{"formula": "MnPtCuGa", "sg": "F-43m", "xc": "DFT (r2SCAN)", "sizes of spin moments (with spin-orbit coupling, Mn) [μB]": 3.85, "net spin moment (with spin-orbit coupling) [μB per formula unit]": 3.89}
{"formula": "Y3Ga2Sn2", "sg": "Immm", "xc": "DFT (r2SCAN)", "interband ε2 (3 eV)": 13, "interband ε2 (5 eV)": 9.7}